Calculated properties

With HSE, we obtain for In2Al5P3Bi4 [R3m] a calculated electronic band gap of 0.0 eV.